Calculated properties

r²SCAN+rVV10 predicts that a neutral S vacancy in NaCdSbS3 (C2/c) has a change in total supercell magnetisation on introducing a vacancy of 0.00 μB. r²SCAN gives V$_{7}$Sn (I4/mmm) an elastic shear modulus of 66 GPa and a Young's modulus (Y) of 172 GPa. DD-RSH-CAM predicts that Al$_{4}$SnO$_{7}$ (C2/c) has a calculated E$_{g}$ (DD-RSH-CAM) of 5.31 eV. r²SCAN+rVV10 predicts that Li$_{5}$Sn$_{2}$Bi (I4/mmm) has an E$_{form}$ of -0.44 eV/atom. r²SCAN+rVV10 gives Sn$_{4}$Sb$_{2}$P (R$\bar{3}$m) a lowest antisite pair formation energy of 0.32 eV. DD-r²SCANH with spin-orbit coupling gives ordered InAs$_{0.75}$P$_{0.25}$ (Pmm2) a smallest vertical gap relative to the band gap E$_{g}$, both from DD-r2SCANH of 0.00 eV. r²SCAN+rVV10 gives the (101) surface of NaSrMo2O6 (P4/mmm) a surface formation energy of 1.66 J m⁻². RPBE gives YMg$_{4}$Ga$_{2}$ (Cmmm) (remark: −0.27 eV on another face) a H adsorption energy (RPBE) of -0.01 eV. r²SCAN gives BaSb2O6 (P-31m) a Wulff shape elongation of 1, an equilibrium crystal shape (ECS) flatness of 1.29, an average surface energy γ$_{avg}$ of the Wulff particle of 0.88 J m⁻², a 5 nm particle formation energy of -1.961 eV/atom, an equilibrium morphology sphericity of 0.92 and a contribution of {0001} to the surface area of the equilibrium crystal shape (ECS) of 5.4 %. r²SCAN+rVV10 gives Pb2InI5 (I4/mcm) an E$_{form}$ of -0.66 eV/atom. r²SCAN predicts that Ti2AsTe2 (R-3m) has a largest {hkl} Wulff area fraction of 84 % and a Wulff shape elongation of 1. r²SCAN gives F$_\text{i}$ in TiGeSi (C2/c) a binding energy E$_{b}$ of one inserted F atom of 0.80 eV, an excess volume of the cell with one added F atom over the pristine cell of 14.3 Å^3 and a M$_{tot}$(host cell + one F atom) − M$_{tot}$(host cell) of 0.00 μB. r²SCAN gives a (310)-oriented ordered Cd$_{0.25}$Zn$_{0.75}$Se surface (P$\bar{4}$3m) (remark: perhaps lowered by a distortion) a surface formation energy of 0.56 J m⁻². r²SCAN gives Cu$_{3}$Mn$_{3}$Te$_{8}$ (R$\bar{3}$m) an average volume per atom of 25.2 Å^3/atom. r²SCAN+rVV10 predicts that Ca$_{2}$CuGa (P2$_{1}$/m) has an E$_{form}$ of -0.29 eV/atom. r²SCAN gives the (10-14) surface of Ba3SrTa2O9 (P63/m) a surface formation energy of 0.84 J m⁻².